{"compound": "T-phase (P42/nmc) ZrO2 (101) film with 5 layers of metal ions and vacuum on both sides", "system": "indices for (a, b, c) = (3.6, 3.6, 5.2) Å, 1 NH3(ads) per 45 Å² on each side", "method": "r2SCAN+rVV10", "remark": "not checked against measurements", "mean bond distance from surface O to its 4 nearest-neighbor cations [angstrom]": 2.23, "mean Bader charge of 4-coordinate oxygen at the surface [e]": -1.34}
{"compound": "methylated amorphous SiO2 as a model for SiOCH, with 2.8 Si–CH3 nm⁻² and 1.4 OH nm⁻²", "system": "reaction OH* + ethanedithiol → C2H5S2* + H2O (ethanedithiol = 1,2-ethanedithiol), lateral cell area 1.45 nm², under 10 Pa of gas", "method": "transition-state theory on optB88-vdW//r2SCAN+rVV10", "remark": "r2SCAN+rVV10 missed its lab check on sticking probabilities; a lower path may exist; one patch of a glass that a learned potential made; the slab may have a lower form; with estimated vibrations", "Arrhenius activation energy for reaction from the adsorbed state (250 °C) [eV]": 1.78, "log10 of the surface reaction rate constant relative to the adsorbed state, k in s⁻¹, T = 250 °C": -5.3, "log10 kr (reverse reaction, kr in s⁻¹) at 250 °C": 3.5, "log10 γ (γ = reaction probability per collision) at 250 °C": -13.3}
{"compound": "sinoite (Si2N2O)", "system": "B on the Si site paired with the H interstitial, charge +1, spin 1/2, about C1 symmetry, nucleus: O with 1 B at 1.43 Å and 1 Si at 1.64 Å, 2.45 Å from the atom with the most spin", "method": "r2SCAN on HSE06 geometries", "remark": "in a test radical the isotropic part was over 25% off the all-electron value", "¹⁷O isotropic hyperfine coupling constant [MHz]": -17.7, "uniaxial hyperfine constant b of the oxygen-17 nucleus (A∥ = a + 2b) [MHz]": -8.38}
{"compound": "hexagonal GaN", "system": "Mg on the Ga site, q = -1", "method": "PBEsol (partly with r2SCAN force constants) + T-matrix", "remark": "not checked against measurements; the defect's scattering is probably a little low; a weak resonance can come from the cell's size", "frequency of resonant phonon scattering [THz]": 7.3}
{"compound": "bare Ru(0001) surface", "system": "inhibitor layer of aniline (bound by aniline → C6H6N* + ½ H2), simulation cell cross-section 1.57 nm²", "method": "rev-vdW-DF2//r2SCAN+rVV10", "remark": "r2SCAN+rVV10 missed its lab check on layers' densities and losses", "ΔE_rxn per added molecule, 0 → 0.6 nm⁻² [eV]": -2.47, "ΔE_rxn per added molecule, 0.6 → 1.3 nm⁻² [eV]": -2.41, "ΔE_rxn per added molecule, 1.3 → 1.9 nm⁻² [eV]": -2.03, "ΔE_rxn per added molecule, 1.9 → 2.5 nm⁻² [eV]": -0.66}
{"compound": "Si(110) with H termination away from the reaction site", "system": "reaction BCl3(g) → BCl2* + Cl* (dissociative adsorption) at two bonded surface atoms (bare Si and bare Si), periodic surface cell, 1.25 nm²", "method": "rev-vdW-DF2//r2SCAN+rVV10", "remark": "not checked against measurements", "adsorption energy of the reactant before it reacts (negative values mean binding) [eV]": -0.36, "energy of reaction, from isolated reactants to product [eV]": -2.11}
{"compound": "amorphous InGaZnO4", "system": "O atom (of a hydroxyl; neighbours Ga at 1.84 Å (which has 4 O), In at 2.12 Å (5 O); H at 1.042 Å; 1.04 Å from the defect) at interstitial H (charge +1; as a hydroxyl; nearest metals Ga at 2.3 Å, In at 2.7 Å, In at 2.8 Å, Ga at 2.8 Å and In at 3.0 Å)", "method": "r2SCAN with a full core hole", "remark": "such values missed their lab check; a learned potential made the glass", "E_onset(with defect) − E_onset(without defect) for the same atom's O K-edge absorption [eV]": 1.64, "O K-edge XANES centroid shift (same atom, with defect minus without) [eV]": 0.97}
{"compound": "reaction Pt(acac)2(g) + 1/3 Si3H8(g) → PtSi(s) + 2 CH3C(O)CHCCH2(g) + 1/3 H2(g) + 2 H2O(g)", "system": "acac: acetylacetonate", "method": "CCSD(T) with measured sublimation enthalpies and rev-vdW-DF2's formation energy of the solid", "enthalpy of reaction at 298 K [eV]": -0.01}
{"compound": "an O vacancy near the interface of amorphous Al2O3 on amorphous InGaZnO4", "system": "6.6 Å into the amorphous InGaZnO4 from interface 2", "method": "HISS", "remark": "one site in one model; a metastable level in HSE06; the glass itself may hold the carrier; includes a wider rearrangement of the stack; the same calculation in HSE06 missed its lab check", "(+1/0) charge transition level above the a-InGaZnO4 VBM [eV]": 2.84}
{"compound": "wet-etch step in which HF in water breaks the In-As bond of the InAs cluster model InCl2(H2O)-AsH2", "system": "extra explicit waters: 3, etchant: 1 M, path: new group binds to the metal first", "method": "PBE0-D3(BJ)/SMD//B3LYP-D4", "remark": "this method missed its lab check; includes the metal's uptake of water; the metal may hold too few waters", "Gibbs free energy of the reactant complex relative to the separated reactants at 25 °C [kJ mol⁻¹]": 8.7, "activation free energy ΔG‡ from the isolated reactants to TS1 at 25 °C (H transfer with formation of the In-F bond) [kJ mol⁻¹]": 30.3, "ΔG of the first intermediate (bond unbroken, new non-aqua ligand on the metal) vs. separated reactants at 25 °C [kJ mol⁻¹]": 9.2, "Gibbs free energy of the second transition state (H transfer) relative to the separated reactants at 25 °C [kJ mol⁻¹]": 59.0, "ΔG(separated reactants → Int2) at 25 °C, with the bond still intact and a new ligand other than water on the metal [kJ mol⁻¹]": 32.7, "ΔG of the product complex vs. separated reactants (25 °C) [kJ mol⁻¹]": 45.0}
{"compound": "the reaction Ti(N(CH3)2)N* → Ti(N(CH3)2)* + N* on N/Ti-terminated TiN(100)", "method": "harmonic transition-state theory on rev-vdW-DF2", "remark": "this method missed its lab check on barriers", "log10(kf/s⁻¹) at 200 °C": -20.3, "log10(kf/s⁻¹) at 300 °C": -14.4, "log10(kf/s⁻¹) at 400 °C": -10.2, "common logarithm of the rate constant of the back reaction in s⁻¹ per site, at 300 °C and unit coverages": 11.8}
{"compound": "the gas-phase dissociation SiClBrI → SiBrI + Cl", "method": "B2GP-PLYP-D3(BJ)//ωB97X-D3(BJ)", "remark": "not checked against measurements", "0 K bond dissociation energy [eV]": 2.91}
{"compound": "bare monoclinic HfO2(-111)", "system": "surface O atom (bonded to 2 Hf, and to Si of the adsorbate; 0.1 Å above the adsorbate-free surface's top heavy atom) beside the adsorbed product of the step SiMe3(NMe2) → SiMe3* + NMe2*, coverage 0.76 per nm²", "method": "PBEsol ΔSCF on r2SCAN+rVV10 geometries", "remark": "its lab check passed, but had no case like this; the product may have lower forms", "O 1s XPS binding energy referred to the vacuum level of the surface before adsorption and calibrated to a single measured peak [eV]": 536.23, "EB(O 1s) − EB(substrate O 1s) [eV]": 0.58}
{"compound": "the gas-phase abstraction WCl6 + H → WCl5 + HCl", "method": "r2SCAN-D4//ωB97X-D3(BJ)", "remark": "the same calculation in ωB97M-V missed its lab check on transition metals' reaction enthalpies; strong spin-orbit coupling is left out", "enthalpy of reaction at 298 K [kJ mol⁻¹]": -179.4}
{"compound": "the gas-phase dissociation SnCl3(NC4H8) → SnCl2(NC4H8) + Cl", "system": "ligand: pyrrolidino", "method": "r2SCAN-D4//ωB97X-D3(BJ)", "remark": "not checked against measurements", "0 K bond dissociation energy [eV]": 2.98}
{"compound": "CuAl2", "space_group": "I4/mcm", "system": "B at a vacancy trap on the Cu sublattice, B coordinated by 2 Cu and 8 Al", "method": "PBEsol on rescaled r2SCAN geometries", "remark": "not checked against measurements", "Eb of interstitial B to the vacancy (no ZPE, Eb > 0 for attraction) [eV]": 0.71, "zero-point-corrected vacancy binding energy E_bind of interstitial B (ZPE from r2SCAN, positive when binding is favorable) [eV]": 0.76}